{"formula": "BeHg3S4", "sg": "I-42m, tetragonal", "case": "biaxial ε∥ = +1%, (001) plane", "xc": "r²SCAN", "remark": "without LO-TO splitting", "highest phonon wavenumber at q = 0 (without LO–TO splitting) [cm-1]": 481}